First-principles data

[optB88-vdW//rev-vdW-DF2] bond scission of adsorbed CH3C(CH3)OH that gives CH3C(CH3)O* and H* on iridium (111) (remark: the same calculation in rev-vdW-DF2 missed its lab check): activation barrier from the adsorbed reactant = 0.72 eV
[rev-vdW-DF2] reaction Mo(C6H6)2* → Mo(cyclo[CCHCHCHCHCH])(C6H6)* + H* on Mo(110) precovered with 4.6 O per nm², lateral cell area: 1.75 nm² (remark: this method missed its lab check on clean surfaces' barriers): activation barrier from the adsorbed reactant = 0.72 eV, energy of the transition state less that on the clean surface, both relative to the gas = 0.21 eV
[rev-vdW-DF2] the reaction CNH2* → NH2* + C* on Ni/Si-terminated NiSi(010) (axes b < a < c) (remark: this method missed its lab check): activation barrier from the adsorbed reactant = 0.94 eV
[rev-vdW-DF2] bond scission of adsorbed CH3C(O)2CHC(CH)O that gives CH3C(O)2CC(CH)O* and H* on ruthenium (10-15) (remark: this method missed its lab check): activation barrier from the adsorbed reactant = 0.52 eV
[r2SCAN+rVV10//rev-vdW-DF2] loss of one Cl atom from adsorbed SiCl2CH3 to the surface, forming SiClCH3* and Cl*, on Si-terminated CoSi2(111) (remark: the same calculation in rev-vdW-DF2 missed its lab check): activation barrier from the adsorbed reactant = 0.17 eV
[rev-vdW-DF2] splitting of CHC(C)O* into CCO* and CH* on the (211) face of rhodium with preadsorbed oxygen at 16.9 × 10¹⁴ cm⁻², lateral cell area: 1.07 nm² (remark: this method missed its lab check on clean surfaces' barriers; the surface itself rearranges; the layer rearranges into a higher form than its reference, and a lower one may exist; an adsorbed state may be short-lived; the layer has a lower arrangement that the search missed; may include a further rebuilding of the surface; the layer is metastable): activation barrier from the adsorbed reactant = 0.89 eV
[rev-vdW-DF2] the reaction CCN* → C2* + N* on Si-terminated tetragonal MoSi2(112) (remark: this method missed its lab check; a much lower path may exist): activation barrier from the adsorbed reactant = 1.72 eV
[RPBE//rev-vdW-DF2] cyclo[CH(SiI2)CHCHCHCH]* to cyclo[CH(SiI)CHCHCHCH]* + I* over Si-terminated C54-TiSi2(111): activation barrier from the adsorbed reactant = 0.02 eV
[rev-vdW-DF2] AlH2(CH3)* fragmentation step giving AlH2* + CH3* on a NiAl(110) slab with an Al/Ni mixed termination (remark: this method missed its lab check): activation barrier from the adsorbed reactant = 0.83 eV, energy of the transition state relative to the gas-phase reactant = -1.33 eV